Crystal & System & Functional & Remark & Smallest pseudocubic lattice constant [angstrom] & b$_{pc}$ (a$_{pc}$ ≤ b$_{pc}$ ≤ c$_{pc}$) [angstrom] & Longest pseudocubic lattice constant [angstrom] \\
\hline
antipolar orthorhombic (Pbca) HfO2 with Al on 12.5% of the cation sites and compensating vacancies on 3.12% of the O sites, with the dopants filling adjacent cation planes in turn, normal to the polar phase's a axis & stress-free, Hf28Al4O62 cell & r²SCAN & not checked against measurements & 4.990 & 5.012 & 5.185 \\
gadolinium-doped tetragonal Hf$_{0.5}$Zr$_{0.5}$O$_2$ (space group P42/nmc) with Gd on 6.25% of its cation sites and compensating vacancies on 1.56% of its O sites & 0% biaxial strain relative to the polar phase's (111) plane, lowest-energy orientation for this phase, one Hf$_{15}$Zr$_{15}$Gd$_2$O$_{63}$ SQS cell & r²SCAN+rVV10 & not checked against measurements; the tetragonal cell is distorted, and is tetragonal only on average & 5.106 & 5.125 & 5.162 \\
beryllium-doped ZrO$_2$, antipolar orthorhombic phase (Pbca), 3.12% of cation sites doped, 1.56% of oxygen sites vacant as compensation & zero external stress, random alloy modelled by one Zr$_{31}$BeO$_{63}$ SQS & r²SCAN+rVV10 & not checked against measurements & 5.019 & 5.094 & 5.267 \\
antipolar Pbca phase of Hf$_{0.5}$Zr$_{0.5}$O$_2$ & -1% biaxial strain relative to the polar phase's (001) plane, lowest-energy orientation for this phase, one Hf$_{16}$Zr$_{16}$O$_{64}$ SQS cell & GGA-PBEsol & not checked against measurements & 4.984 & 5.082 & 5.190 \\
cation-anion co-doped HfO$_2$ (Sc on 3.12% of metal sites, F on 1.56% of anion sites) in the antipolar orthorhombic Pbca phase & zero external stress, random alloy modelled by one Hf$_{31}$ScO$_{63}$F SQS & GGA-PBEsol & not checked against measurements & 4.991 & 5.049 & 5.216 \\
monoclinic (P21/c) ZrO2 with Al on 6.25% of the cation sites and Ta on 6.25% of the cation sites & clamped to the polar phase's (001) plane at -2% biaxial strain, in its own lowest orientation, one quasi-random Zr28Al2Ta2O64 cell & r²SCAN & not checked against measurements & 4.930 & 5.189 & 5.369 \\
Ce:Hf$_{0.25}$Zr$_{0.75}$O$_2$ in the antipolar Pbca phase, 6.25 cation% Ce & zero external stress, random alloy modelled by one Zr$_{23}$Hf$_7$Ce$_2$O$_{64}$ SQS & r²SCAN & - & 5.066 & 5.116 & 5.278 \\
Ti:ZrO$_2$ in the antipolar Pbca phase, 6.25 cation% Ti & +2% biaxial strain relative to the polar phase's (111) plane, lowest-energy orientation for this phase, one Zr$_{30}$Ti$_2$O$_{64}$ SQS cell & r²SCAN+rVV10 & not checked against measurements & 5.063 & 5.108 & 5.294 \\
P21/c monoclinic Hf$_{0.5}$Zr$_{0.5}$O$_2$ with cation-site Nb (12.5%) and anion-site N (6.25%) & zero external stress, random alloy modelled by one Hf$_{14}$Zr$_{14}$Nb$_4$O$_{60}$N$_4$ SQS & HSE & not checked against measurements & 5.115 & 5.163 & 5.302 \\
scandium-doped Hf$_{0.5}$Zr$_{0.5}$O$_2$, antipolar orthorhombic phase (Pbca), 6.25% of cation sites doped, 1.56% of oxygen sites vacant as compensation & +1% biaxial strain relative to the polar phase's (111) plane, lowest-energy orientation for this phase, one Hf$_{15}$Zr$_{15}$Sc$_2$O$_{63}$ SQS cell & LDA & not checked against measurements & 4.994 & 5.053 & 5.201 \\
scandium-doped ZrO$_2$, antipolar orthorhombic phase (Pbca), 6.25% of cation sites doped, 1.56% of oxygen sites vacant as compensation & 0% biaxial strain relative to the polar phase's (001) plane, lowest-energy orientation for this phase, one Zr$_{30}$Sc$_2$O$_{63}$ SQS cell & GGA-PBEsol & not checked against measurements & 5.031 & 5.050 & 5.246 \\
antipolar orthorhombic (Pbca) Hf0.5Zr0.5O2 with Si on 6.25% of the cation sites & clamped to the polar phase's (001) plane at -1% biaxial strain, in its own lowest orientation, one quasi-random Hf15Zr15Si2O64 cell & r²SCAN & not checked against measurements & 4.984 & 5.066 & 5.267 \\
chromium-doped tetragonal ZrO$_2$ (space group P42/nmc) with Cr on 6.25% of its cation sites and compensating vacancies on 1.56% of its O sites & zero external stress, random alloy modelled by one Zr$_{30}$Cr$_2$O$_{63}$ SQS & r²SCAN & not checked against measurements & 5.089 & 5.093 & 5.224 \\
polar o-HfO$_2$ with 3.12% of the cations replaced by Sr and 1.56% of the O sites left vacant as compensation & -3% biaxial strain relative to the polar phase's (111) plane, lowest-energy orientation for this phase, one Hf$_{31}$SrO$_{63}$ SQS cell & GGA-PBEsol & not checked against measurements & 4.984 & 5.007 & 5.174 \\
Ti:HfO$_2$ in the antipolar Pbca phase, 6.25 cation% Ti & +3% biaxial strain relative to the polar phase's (001) plane, lowest-energy orientation for this phase, one Hf$_{30}$Ti$_2$O$_{64}$ SQS cell & r²SCAN+rVV10 & not checked against measurements & 4.857 & 5.148 & 5.379 \\
monoclinic (P21/c) Hf0.5Zr0.5O2 with Er on 18.8% of the cation sites and compensating vacancies on 4.69% of the O sites & stress-free, one quasi-random Hf13Zr13Er6O61 cell & LDA & not checked against measurements & 5.134 & 5.168 & 5.268 \\